Computed values

orthorhombic CaSn2Se5 (space group Cmcm)
functional: r2SCAN+rVV10
E_form: -0.82 eV atom⁻¹

rhombohedral C4H2BN (space group R3m)
functional: G0W0 with the Wannier-Mott model (from r2SCAN)
remark: with the binding by the Wannier-Mott model
lowest direct excitonic transition energy from G₀W₀ and the Bethe–Salpeter equation: 5.19 eV

Ta2InC (space group P63/mmc), (0001) surface
functional: r2SCAN
surface formation energy: 1.03 J/m^2

rhombohedral Mg2ScAlO5 (space group R3m)
functional: r2SCAN
magnetization M: 0.00 μ_B/atom

rhombohedral In4ZrS8(11-20) slab (space group R3m)
functional: r2SCAN+rVV10
surface formation energy: 0.61 J/m^2

Li3Y3Te2O12 (space group Ia-3d)
functional: r2SCAN
density: 5.27 g/cm³
formation energy ΔE_cp relative to the most competing phases: -33 meV/atom
E_coh: 5.35 eV atom⁻¹

CsAcS2 (space group P63/mmc)
functional: r2SCAN
mean atomic volume: 35.2 Å3/atom

tetragonal YZr4N4 (space group I4/m)
functional: r2SCAN
E_form: -1.74 eV atom⁻¹

orthorhombic MoAlSi (space group Fdd2)
functional: r2SCAN
density: 5.89 g/cm³
formation energy ΔE_cp relative to the most competing phases: 29 meV/atom
E_coh: 5.02 eV atom⁻¹
density of states at the Fermi level: 0.54 per eV per atom

cubic Ru2VGa (space group Fm-3m)
functional: r2SCAN
E_form: -0.55 eV atom⁻¹

tetragonal Pb2Bi2O4Se (space group I4/mmm)
functional: r2SCAN+rVV10
E_form: -1.18 eV atom⁻¹

cubic Zr4Ni2N (space group Fd-3m)
functional: r2SCAN, with faces that a learned potential relaxed and DFT didn't
energy of formation of a 5 nm nanocrystal based on surface slabs optimised with an ML potential instead of DFT: -0.553 eV atom⁻¹

tetragonal Ba3Si4Te (space group I4/mcm)
functional: r2SCAN
magnetization M: 0.00 μ_B/atom

tetragonal Fe2Co3Pd5 (space group P4/mmm)
functional: r2SCAN
E_form: -0.08 eV atom⁻¹

tetragonal ZnIn2SiAs4 (space group I-4)
functional: r2SCAN
shear elastic modulus: 37 GPa
E: 93 GPa

fluorite-type SnO2
functional: HSE06
calculated band gap E_g: 1.82 eV
lab value: SnO2 (rutile, P42/mnm): band gap 3.7 eV (0 K)

α-VTeO4 (space group P21/c)
functional: r2SCAN+U+rVV10
E_form: -1.82 eV atom⁻¹

triclinic Cr3PtN (space group P-1)
functional: r2SCAN
mean atomic volume: 12.1 Å3/atom

orthorhombic Cs4TiSiAs4 (space group I222)
functional: r2SCAN+rVV10
density: 4.26 g/cm³
formation energy ΔE_cp relative to the most competing phases: 0 meV/atom
E_coh: 3.24 eV atom⁻¹

rhombohedral TiTaC2(10-14) slab (space group R-3m), slab: large
functional: learned potential, on a structure that it relaxed and DFT didn't
ΔE_H* (MLFF energy and relaxation, not DFT-relaxed): 0.11 eV

antiperovskite Ni3ZnN(100) slab, slab: large
functional: BEEF-vdW, on RPBE's structures
H adsorption energy (BEEF-vdW): -0.30 eV

orthorhombic YCoO3
functional: r2SCAN+U
mean atomic volume: 10.2 Å3/atom

Zn2AuAlS4 (space group R-3m)
functional: r2SCAN
density: 5.07 g/cm³
formation energy ΔE_cp relative to the most competing phases: 31 meV/atom
E_coh: 3.61 eV atom⁻¹

trigonal Co3Ni4ZnGa4 (space group P3m1)
functional: r2SCAN
density: 8.90 g/cm³
formation energy ΔE_cp relative to the most competing phases: 44 meV/atom
E_coh: 4.05 eV atom⁻¹
density of states at the Fermi level: 0.54 per eV per atom

In8As6Te3 (space group Cm)
functional: HSE06
calculated band gap E_g: 0.62 eV

trigonal Ba5W4O15 (space group P-3m1)
functional: r2SCAN
E_form: -2.79 eV atom⁻¹

orthorhombic LiZn2BS4 (space group Pmc2_1)
functional: HSE06
mean atomic volume: 17.4 Å3/atom

rhombohedral Sc3V6C8 (space group R-3)
functional: r2SCAN
density: 4.92 g/cm³
formation energy ΔE_cp relative to the most competing phases: -23 meV/atom
E_coh: 6.62 eV atom⁻¹
density of states at the Fermi level: 0.17 per eV per atom

monoclinic TlAg6Cu6Al11S24 (space group C2), temperature: 300, carriers: electrons, doping: 19
functional: r2SCAN
electron mobility μ_e at 300 K along the second-highest-mobility axis (AMSET): 54 cm2/V·s
polar optical phonon (POP) fraction of intrinsic electron scattering at 300 K: 90 %
1/τ_POP (electrons, pure crystal, 300 K): 39.1 per ps
μ_n from AMSET at 300 K and 10¹⁹ electrons/cm³: 35 cm2/V·s
AMSET n-type conductivity at 300 K for n = 10¹⁹ cm⁻³: 56 S/cm
peak n-type thermoelectric power factor S²σ at 300 K along the most favorable axis, from AMSET: 2.8 μW/(cm K²)

trigonal BiHfTaO6 (space group P312)
functional: r2SCAN
shear elastic modulus: 68 GPa
E: 177 GPa

LiMg4AlV4O10 (space group P-1)
functional: r2SCAN+U
largest atomic magnetic moment: 2.17 μ_B
spontaneous magnetization: 0.00 T
E(lowest non-FM order) − E(FM): -217 meV per magnetic atom

Ca7AgCu6O12Cl4 (space group P1)
functional: r2SCAN+rVV10
calculated band gap E_g: 0.00 eV